Simulation summary

compound	method	remark	result
amorphous indium aluminum gallium zinc oxide (Al/(In+Al+Ga+Zn) = 0.25, Ga/(In+Al+Ga+Zn) = 0.08, Zn/(In+Al+Ga+Zn) = 0.05)	r²SCAN+rVV10	a learned potential made the glass	volumetric mass density 5.811 g/cm3; modulus of elasticity in tension 109 GPa; average cation coordination number 5.12; avg. bond length 2.055 Å; ΔE_form -2.14 eV atom⁻¹
amorphous silicon strontium aluminum scandium oxide (Sr/(Si+Sr+Al+Sc) = 0.36, Al/(Si+Sr+Al+Sc) = 0.15, Sc/(Si+Sr+Al+Sc) = 0.1)	a learned potential	-	volumetric mass density 3.412 g/cm3; number density (ρN) 68.66 atoms/nm³; average cation coordination number 5.266
amorphous Bi67Si28Ti5 oxide	r²SCAN+rVV10	a learned potential made the glass	volumetric mass density 6.915 g/cm3; modulus of elasticity in tension 52.4 GPa; average cation coordination number 4.96; avg. bond length 2.132 Å; ΔE_form -1.96 eV atom⁻¹
amorphous Ge–Sb–S (23 at.% Ge, 11 at.% Sb and 66 at.% S)	r2SCAN meta-GGA	a learned potential made the glass	dielectric constant κ (static) 7.55
amorphous SiBBaON (23.8 at.% Si, 10.4 at.% B, 4.2 at.% Ba, 49.9 at.% O and 11.7 at.% N)	r²SCAN+rVV10	a learned potential made the glass	volumetric mass density 2.727 g/cm3; modulus of elasticity in tension 67.0 GPa; average cation coordination number 4.09; avg. bond length 1.854 Å; ΔE_form -2.52 eV atom⁻¹
amorphous Sb39Ge21Te40	r²SCAN with HSE06's shift	a learned potential made the glass	n at 1550 nm 5.430
amorphous Si89Y11 oxynitride with 87% N	r2SCAN meta-GGA	a learned potential made the glass	dielectric constant κ (static) 9.31
amorphous Hf51Ti49 oxide	r²SCAN with HSE06's shift	a learned potential made the glass	computed Tauc gap 4.17 eV; n at 633 nm 2.278
amorphous Si0.676N0.324:H (29 at.% H, 2.464 g/cm3)	r²SCAN with HSE06's shift	a learned potential made the glass; this method failed a lab check: refractive index	n at 633 nm 2.875
amorphous Ga–Ge–Te–Se (14 at.% Ga, 29 at.% Ge, 17 at.% Te and 40 at.% Se)	r²SCAN with HSE06's shift	a learned potential made the glass; this method failed a lab check: Tauc gap, between like materials	computed Tauc gap 1.06 eV
amorphous SiBC (atomic ratio Si:B:C = 35:49:16, 2.464 g/cm3)	r²SCAN+rVV10	a learned potential made the glass	modulus of elasticity in tension 208 GPa; avg. bond length 1.931 Å; ΔE_form 0.306 eV atom⁻¹; pressure (−Tr(σ)/3) -3.7 GPa
amorphous Zn-In-Ga-O (cation ratio Zn:In:Ga = 57:25:18)	r²SCAN+rVV10	a learned potential made the glass	volumetric mass density 5.988 g/cm3; modulus of elasticity in tension 102 GPa; average cation coordination number 4.69; avg. bond length 2.026 Å; ΔE_form -1.70 eV atom⁻¹
amorphous Ge–Sb–Te (37 at.% Ge, 25 at.% Sb and 38 at.% Te)	r²SCAN with HSE06's shift	a learned potential made the glass	n at 1550 nm 5.026
amorphous Ge–Te–Se (39 at.% Ge, 50 at.% Te and 11 at.% Se)	r2SCAN meta-GGA	a learned potential made the glass	dielectric constant κ (static) 21.9
amorphous Ge–As–Se (37 at.% Ge, 21 at.% As and 42 at.% Se)	r2SCAN meta-GGA	a learned potential made the glass	dielectric constant κ (static) 15.8
amorphous silicon zinc strontium oxide (Zn/(Si+Zn+Sr) = 0.34, Sr/(Si+Zn+Sr) = 0.12)	r2SCAN meta-GGA	a learned potential made the glass	dielectric constant κ (static) 7.24